Computed values

## SnVMoS6 (P3m1), at 1 GPa
rev-vdW-DF2 results
magnetic moment per atom: 0.11 μB per atom

## CAl4Br6O (R3m), on the lattice of CAl4Cl6O
LDA results
remark: doubtful: this method may have relaxed the cell to another structure than the given one
electron effective mass: 0.53 m0

## C2H6Mg (#14)
optB88-vdW results
calculated smallest direct gap: 3.683 eV

## AgLuMo2O8 (#164)
PBEsol results
remark: doubtful
mh* (harmonic average over directions): 8.066 m0

## Si5C3Ge2 (P3m1)
PET-MAD-S 1.6 (machine-learned potential) results
C44: 75.59 GPa
Poisson's ratio (Hill): 0.256
empirical-model Hv: 11.65 GPa
isotropic aggregate VP: 7.816 km/s
shear sound speed (polycrystalline): 4.474 km/s
θD from the mean sound velocity: 616.1 K

## O8SnV3 (#3), +2.25% biaxial strain in (100), no Poisson relaxation
r²SCAN results
average DOS within approximately ±0.4 eV of the Fermi level: 0.278 states/eV per atom
spin polarisation in the vicinity of the Fermi level: 99.75 %
maximum site-projected spin moment: 1.237 μB
energy relative to the unstrained structure: 14.95 meV atom⁻¹
mean in-plane normal stress in the tension-positive convention: 10.39 GPa

## Sr2RhPt3Si4 (P-4m2)
PBEsol results
lowest optical phonon frequency at Γ (imaginary shown as negative): 71.51 1/cm

## Ba4CuNiF12 (C2/m)
PBEsol results
remark: doubtful
average volume per atom: 14.7 Å³ per atom

## TiNiPb (Cmcm)
PET-OMat-S (machine-learned potential) results
incompressibility: 114 GPa

## PbAl2SnO6 (P4/mmm), on the lattice of BaAl2SnO6
mBEEF results
average DOS within approximately ±0.2 eV of the Fermi level: 0.210 states/eV per atom

## RhCo3Ag3Cu (P-4m2)
r²SCAN results
remark: doubtful: it relaxed to a cell whose proportions differ from the given one's by over 8%
magnetic moment per atom: 0.83 μB per atom

## BiCa4ClS2 (#139)
WC results
ΔEf: -1.87 eV atom⁻¹

## O6PbSiTe (#188)
MACE-MPA-0 (machine-learned potential) results
lowest optical phonon frequency at Γ (imaginary shown as negative): 55.30 1/cm

## NiS4V2 (#12)
PBEsol results
incompressibility: 120 GPa

## CdSe3Zn2 (#156), at the lattice parameters of CdZn2S3
WC results
calculated smallest direct gap: 1.062 eV

## NiPdPt2Zr4 (#1), 56% unlike-species pairs, P1 ordering
BEEF-vdW results
remark: doubtful: it includes the strain energy of another functional's geometry
ΔEf: -0.78 eV atom⁻¹

## krypton (Kr) (#225), external pressure of 4 GPa
DD-RSH-CAM results
calculated bandgap: 11.78 eV
lab value: Kr (solid, Fm-3m) at ambient pressure: band gap 11.6 eV (single crystal)

## K2TeI2Br2 (Amm2)
PBEsol results
average volume per atom: 39.4 Å³ per atom

## Al3As2P (#119)
r²SCAN results
mh* (harmonic average over directions): 0.299 m0
GH: 47.43 GPa
E_VRH: 119.1 GPa
C11: 154.0 GPa
C12: 30.46 GPa

## Hf4O4Ti3Zr (#8), -1.6% biaxial strain parallel to (010)
MACE-MPA-0 (machine-learned potential) results
energy relative to the unstrained structure: 7.280 meV atom⁻¹
mean in-plane normal stress in the tension-positive convention: -5.217 GPa

## Cs2PSbZn2 (#187), 50% unlike-species pairs, P-6m2 ordering
PBEsol results
average volume per atom: 31.4 Å³ per atom

## AlEu2Zn7 (#115), +2% strain applied along the [110] axis
PBEsol results
remark: doubtful
average DOS within approximately ±0.2 eV of the Fermi level: 1.211 states/eV per atom
energy relative to the unstrained structure: 1.529 meV atom⁻¹

## In2Se5 (#9)
r²SCAN results
mh* (harmonic average over directions): 1.428 m0

## InTe2 (#205)
MS-B86bl results
remark: doubtful: it includes the strain energy of another functional's geometry
relative total energy (Cmcm phase taken as zero): 67.48 meV atom⁻¹